We ran DD-r2SCANH with spin-orbit coupling on Cd(OH)F [Pmn21] and found that its smallest vertical gap relative to the band gap E_g, both from DD-r2SCANH is 0.00 eV.
Experiment gives CdIn2Se4 (α, P-42m) a smallest direct gap of 1.65 eV (thermoreflectance). When CdIn2Se4 [I-42m, tetragonal] is calculated with HSE06, the calculated minimum direct band gap is 1.66 eV.
When Sc3P [Pnma, orthorhombic] is calculated with a learned potential, Reuss's bound at 300 K, on a structure that the potential relaxed and DFT didn't, the K_R (300 K, MLIP) is 76.6 GPa.
We ran r2SCAN+D4, averaged at 300 K on CuHS [P21, monoclinic] and found that its average effective mass of holes is 1.47 mₑ.